Computed values

With r2SCAN+rVV10, we obtain for monoclinic La₄IrAsS₂ in P2/m a K0 of 74 GPa.